Formula	Space group	Case	Method	Remark	Result
ordered Al0.5Ga0.5As0.5P0.5	#25	+2.4% (010) biaxial strain	GFN1-xTB (tight binding)	-	E_strain 9.840 meV per atom; average in-plane stress (tensile positive) 2.881 GPa
ordered InSe0.5S0.5	#187	+1.5% (0001) biaxial strain	PBE+D3(BJ)	-	E_strain 3.011 meV per atom; average in-plane stress (tensile positive) 1.143 GPa
ordered Ge0.5Si0.5O2	#173	(0001) biaxial strain, ε_∥ = -1.5%, ε_⊥ = 0	rigid-ion Morse (force field)	doubtful	E_strain 4.787 meV per atom; average in-plane stress (tensile positive) -1.795 GPa
perovskite KTaO3	-	uniaxially strained by -4.5% along [111]	r²SCAN	-	E_strain 23.06 meV per atom; uniaxial stress σ (positive in tension) -12.87 GPa
Pb2SnTiO6	#25	sheared by +2.25% between the [100] and [001] axes	GGA-PBE	-	E_strain 0.533 meV per atom; tangential stress 0.531 GPa
Bi-I	-	-1% (0001) biaxial strain	PET-OMat-S (machine-learned potential)	-	E_strain 1.407 meV per atom; average in-plane stress (tensile positive) -0.613 GPa
ZrGeSi2O8	C2	-4.5% biaxial strain in the (100) plane, other dimensions held	GGA-PBEsol	-	E_strain 6.357 meV per atom; average in-plane stress (tensile positive) -1.174 GPa
HfTi3O8	C2/m	+3% uniaxial strain along [010], other dimensions held	PET-MAD-S 1.6 (machine-learned potential)	-	E_strain 13.79 meV per atom; uniaxial stress σ (positive in tension) 13.16 GPa
Fe3Co4PtPd4	#25	-2.25% (010) biaxial strain	MACE-MPA-0 (machine-learned potential)	-	E_strain 10.89 meV per atom; average in-plane stress (tensile positive) -5.999 GPa
Ga2Al3NP4	Cm	-1.5% biaxial strain in the (100) plane	PET-OMAD-S (machine-learned potential)	-	E_strain 4.721 meV per atom; average in-plane stress (tensile positive) -2.801 GPa
LiNbO3-type LiTaO3	-	uniaxially strained by +1% along [11-20]	GGA-PBEsol	-	E_strain 0.542 meV per atom; uniaxial stress σ (positive in tension) 2.028 GPa
Sn6SSe3Te2	#12	-1.2% (001) biaxial strain	GGA-PBEsol	-	E_strain 2.204 meV per atom; average in-plane stress (tensile positive) -1.086 GPa
ordered Ba0.5Sr0.5TiO3	#8	+1.6% (010) biaxial strain	rigid-ion Morse (force field)	doubtful	E_strain 6.719 meV per atom; average in-plane stress (tensile positive) 5.266 GPa
Mg3Sb2	P-3m1	-3% biaxial strain in the (10-10) plane	GGA-PBEsol	-	E_strain 11.02 meV per atom; average in-plane stress (tensile positive) -2.337 GPa
TeSe	#154	-1.6% (0001) biaxial strain	PBE+D3(BJ)	-	E_strain 2.038 meV per atom; average in-plane stress (tensile positive) -0.720 GPa
Ni2AuSn	#123	+3.6% (001) biaxial strain	PET-OMat-S (machine-learned potential)	-	E_strain 9.363 meV per atom; average in-plane stress (tensile positive) 2.579 GPa
ordered Zr0.2Ti0.8N	#87	uniaxially strained by -1.5% along [100]	MACE-MPA-0 (machine-learned potential)	-	E_strain 2.946 meV per atom; uniaxial stress σ (positive in tension) -6.296 GPa
B4P2AsSb	Pmm2	+1% uniaxial strain along [001]	GFN1-xTB (tight binding)	-	E_strain 0.919 meV per atom; uniaxial stress σ (positive in tension) 2.225 GPa
ordered In0.4Ga0.6P0.2Sb0.8	#160	-2% (10-10) biaxial strain	GGA-PBE	-	E_strain 6.995 meV per atom; average in-plane stress (tensile positive) -1.820 GPa
ordered Mg0.5Zn0.5Se0.25Te0.75	#42	uniaxially strained by -1.5% along [100]	MACE-MPA-0 (machine-learned potential)	-	E_strain 1.002 meV per atom; uniaxial stress σ (positive in tension) -0.710 GPa
ordered Zn0.5Hg0.5Se0.5Te0.5	#25	+1.5% (001) biaxial strain	LDA	-	E_strain 2.127 meV per atom; average in-plane stress (tensile positive) 0.814 GPa
CaCd2As2	#164	-1.5% (0001) biaxial strain	SevenNet-0 (machine-learned potential)	-	E_strain 2.963 meV per atom; average in-plane stress (tensile positive) -1.264 GPa
CdI2-type HfSe2	-	-2% (0001) biaxial strain	PBE+D3(BJ)	-	E_strain 9.833 meV per atom; average in-plane stress (tensile positive) -2.953 GPa
TaNbO5	Pmm2	+1% biaxial strain in the (100) plane	SevenNet-0 (machine-learned potential)	-	E_strain 2.233 meV per atom; average in-plane stress (tensile positive) 2.433 GPa
rutile SnO2	P42/mnm	+1.5% uniaxial strain along [001]	LDA	-	E_strain 2.604 meV per atom; uniaxial stress σ (positive in tension) 4.704 GPa
SnGe6Si	P3m1	-1.5% uniaxial strain along [0001]	GGA-PBEsol	-	E_strain 2.396 meV per atom; uniaxial stress σ (positive in tension) -2.098 GPa
ordered Si0.5Ge0.5	#156	+3.6% (0001) biaxial strain	PET-OMAD-S (machine-learned potential)	-	E_strain 27.52 meV per atom; average in-plane stress (tensile positive) 5.473 GPa
ordered Hf0.5Zr0.5O2	#115	+3% strain along [110], no Poisson relaxation	GGA-PBEsol	-	E_strain 13.86 meV per atom; uniaxial stress σ (positive in tension) 13.73 GPa
Pb2ZrNbO6	#123	+1% (001) biaxial strain	SevenNet-0 (machine-learned potential)	-	E_strain 2.761 meV per atom; average in-plane stress (tensile positive) 3.009 GPa
LaAgOS	P3m1	+2.4% uniaxial strain along [1-100]	PET-OMAD-S (machine-learned potential)	-	E_strain 1.926 meV per atom; uniaxial stress σ (positive in tension) 1.050 GPa
ordered Sc0.75Al0.25N	#6	(010) biaxial strain, ε_∥ = -3%, ε_⊥ = 0	SevenNet-l3i5 (machine-learned potential)	-	E_strain 22.22 meV per atom; average in-plane stress (tensile positive) -10.23 GPa
PbSiS3	#161	uniaxially strained by -2% along [0001]	PET-OMat-S (machine-learned potential)	-	E_strain 0.731 meV per atom; uniaxial stress σ (positive in tension) -0.353 GPa